Simulation summary

Compound & Symmetry & Functional & Remark & Energy of formation [eV/atom] \\
\hline
GaAl3AsP2Sb & Cm & PET-OMat-S (machine-learned potential) & - & -0.38 \\
Ti5Rh3 & Im-3m & r2SCAN+rVV10 & doubtful: it includes the strain energy of another functional's geometry & -0.65 \\
monoclinic NaLiZnSeS & Cm, #8 & hybrid DFT (HSE06) & - & -1.17 \\
tetragonal HfTi2Ag3 & P4/mmm, #123 & PET-OMat-S (machine-learned potential) & - & 0.08 \\
tetragonal Li2AlF5 & P4/mmm, #123 & MS0 & - & -3.03 \\
orthorhombic Si3GeO8 & Pmmm, #47 & hybrid DFT (HSE06) & - & -2.46 \\
monoclinic AuAlS2 & C2/c, #15 & WC & doubtful: it includes the strain energy of another functional's geometry & -0.72 \\
Mg3AlB8 & P6/mmm & MACE-MPA-0 (machine-learned potential) & - & -0.16 \\